First-principles data

C_N in zinc-blende BN (charge 0, spin 1/2, about C3v symmetry, nucleus: B with 4 N at 1.56 Å, 3.88 Å from the atom with the most spin, mean of 3 alike) was studied in hybrid DFT (HSE06), where its ¹¹B nuclear quadrupole coupling eQV_zz/h equals -0.08 MHz, its net spin within the atom's Voronoi cell equals 0.004 electrons and its p contribution to the site's PAW-sphere spin magnetisation equals 0.003 electrons.